ZrSSe in P3m1, atomically thin sheet, 3 monolayers by HSE06@PBE (remark: doubtful) -> electron affinity 4.78 eV